Mg2SSe (R3m) by PBE+D3(BJ) (remark: doubtful: it includes the strain energy of another functional's geometry) -> heat of formation -1.36 eV/atom
SnGeTeSe (Cm), 4/4 superlattice by PET-MAD-S 1.6 (machine-learned potential) -> heat of formation -0.21 eV/atom
ZrTi2VSi2Ge2 (Pmmm), 2 + 2 superlattice by RPBE -> heat of formation -0.37 eV/atom
Pt2La2SiGe (Pmm2), 2/2 superlattice by PET-OMat-S (machine-learned potential) -> heat of formation -1.13 eV/atom
Ni2PtPdFe4 (P4/mmm), 2/2 superlattice by PET-OMat-S (machine-learned potential) -> heat of formation -0.11 eV/atom
PdPtSe4 (P2/m) by rSCAN (remark: doubtful: it includes the strain energy of another functional's geometry) -> heat of formation -0.35 eV/atom
NiCoFe (P3m1) by GGA-PBE -> heat of formation 0.03 eV/atom
CuSrBaO2Br (R3m), 1/1 superlattice by PBE+D3(BJ) (remark: doubtful: it includes the strain energy of another functional's geometry) -> heat of formation -2.10 eV/atom
PtTe2, two-dimensional (2D) nanosheet by DFT-LDA (remark: doubtful: it includes the strain energy of another functional's geometry) -> heat of formation -0.21 eV/atom
MoReW2Se8 (P-6m2), 1/1 superlattice by GGA-PBE (remark: doubtful: it includes the strain energy of another functional's geometry) -> heat of formation -0.42 eV/atom
Sn2S2SeTe (Pm) by LAK (remark: doubtful: it includes the strain energy of another functional's geometry) -> heat of formation -0.26 eV/atom
Sn2S3Te (C2) by GGA-PBEsol -> heat of formation -0.24 eV/atom
Cd2AsCl (P3m1) by PET-MAD-S 1.6 (machine-learned potential) -> heat of formation -0.52 eV/atom
Zn3Hg2CdSe6 (Cm) by r2SCAN meta-GGA -> heat of formation -0.60 eV/atom
AlGaNAs (P3m1) by GGA-PBEsol -> heat of formation -0.25 eV/atom
YLaCl6 (P-6) by MACE-MPA-0 (machine-learned potential) -> heat of formation -2.46 eV/atom
Ti2Cr2CN3 (Cmmm), 1 + 1 superlattice by DFT-LDA (remark: doubtful: it includes the strain energy of another functional's geometry) -> heat of formation -1.17 eV/atom
PtPdGeSi (Pm), 1/1 superlattice by GGA-PBE -> heat of formation -0.54 eV/atom
SrGe2 (P6/mmm) by GGA-PBE (remark: doubtful: it includes the strain energy of another functional's geometry) -> heat of formation -0.45 eV/atom
MnCdAsI (P3m1) by DFT-LDA (remark: doubtful: it includes the strain energy of another functional's geometry) -> heat of formation 0.07 eV/atom
WS2, two-dimensional (2D) nanosheet by PBE+D3(BJ) -> heat of formation -0.85 eV/atom
TaSb2 (C2/m) by PET-OMAD-S (machine-learned potential) -> heat of formation -0.19 eV/atom
Mn2CoNiSi2 (P-3m1), 2 + 2 superlattice by GGA-PBEsol -> heat of formation -0.49 eV/atom
InYN2 (R-3m) by GGA-PBE (remark: doubtful: it includes the strain energy of another functional's geometry) -> heat of formation -0.70 eV/atom